Compound, Space group, Case, lab value, Method, Remark, Surface energy γ [J/m^2]
rock-salt InP, "Fm-3m, no. 225", "(110) surface plane, 3.9 Å film", "InP (F-43m): surface energy = 0.86 J/m² ((110) face, fracture surface energy)", rSCAN, doubtful: it includes the strain energy of another functional's geometry, 0.53